First-principles data

When Mo-for-Ti substitution at the C49-TiSi₂(010)//Si(001) interface (1.69×10¹⁴ per cm²) is calculated with DFT (r2SCAN) (remark: an idealized interface; this method failed its lab check), the change in electron barrier height upon doping is -0.01 eV.
We ran r²SCAN+rVV10 on R-3m RbYS2(10-14) on R-3c AlF3(11-20) and found that its work of separation is 0.58 J m-2, its shortest interatomic distance across the interface is 2.31 Å and its interfacial dipole shift is -1.84 eV.
We ran r²SCAN+rVV10 on a Zr(0001)/YOF(0001) (rhombohedral oxyfluoride type) stack and found that its film–substrate separation is 1.23 Å.
When Cd on Ga2AsSb(110) is calculated with r²SCAN with HSE06 band edges (remark: this method failed a lab check: a barrier's change between two contacts on one III–V crystal; this method failed a lab check: a barrier's change between two nitrides or other such compounds on Si or Ge), the Schottky barrier height for electrons is 0.25 eV and the Schottky barrier height for holes is 0.16 eV.
We ran r²SCAN+rVV10 on Im-3m Fe(110) on Cmc21 Si2N2O(100) and found that its shortest interatomic distance across the interface is 1.92 Å.
When monolayer InSe on TaS2 is calculated with r²SCAN+rVV10, the work of separation without relaxation is 0.250 J m-2, the vertical separation dz at the interface is 3.32 Å, the work function Φ of the contact is 6.139 eV and the ΔE_vac on adding the sheet is -0.301 eV.
We ran DFT (r2SCAN) on TiAl₂ deposited on 3C-SiC(110) and found that its interfacial energy is 2.46 J m-2.
When the LaScO₃(100) [Pnma]/Mo(110) [Im3̄m] interface is calculated with r²SCAN+rVV10 (remark: this method missed its lab check), the out-of-plane high-frequency dielectric constant of the film is 4.65.
When In_Si substitutional defect at the interface of beta-Si₃N₄ on Si(111) (0.49×10¹⁴ per cm²) is calculated with DFT (r2SCAN) (remark: the reference site may not be converged; an idealized interface; this method failed its lab check), the dopant segregation energy (interface minus Si bulk) is -0.76 eV.
We ran r²SCAN+rVV10 with HSE06 band edges on ErSb(100) [Fm3̄m]/YPtSb(100) [F4̄3m] (remark: this method failed a lab check: a barrier's change between two metals on one substrate; 4f levels left out) and found that its Schottky barrier height for electrons is 0.84 eV and its Schottky barrier height for holes is -0.20 eV.
We ran DFT (r2SCAN) on Ta₂AlC deposited on H-terminated diamond(111) and found that its interfacial energy is 2.09 J m-2.
When the Ba₂ZrS₄(001) [I4/mmm]/MgF₂(110) [P4₂/mnm] interface is calculated with r²SCAN+rVV10, the work of separation is 0.49 J m-2, the shortest interatomic distance across the interface is 2.54 Å and the interfacial dipole shift is -1.05 eV.